Computed values

Q: What does DFT (LDA) give for tetragonal Pd2Zr3Hf [P4mm]?
A: The density of states within about 0.4 eV of the Fermi level is 0.730 states/eV per atom.